Simulation summary

| compound | space group | method | V/N [Å3/atom] |
|---|---|---|---|
| monoclinic Ta3W5N8 | C2/m, No. 12 | r2SCAN | 10 |